Calculated properties

Crystal, Space group, Functional, Remark, Electron effective mass [m₀]
BiCrO3, R-3c, HSE06, not the ground state, 0.44
Rb2CuAuO4, Amm2, WC, -, 1.67